When Cr2TaZrC4 in P2/m (on the lattice of Cr2TaNbC4) is calculated with r²SCAN+rVV10, the D(E) averaged from about 0.2 eV below to about 0.2 eV above E<sub>F</sub> is 0.349 states/eV per atom, the electron spin polarization in an energy window around E<sub>F</sub> is 52.46 % and the maximum site-projected spin moment is 2.193 μ_B.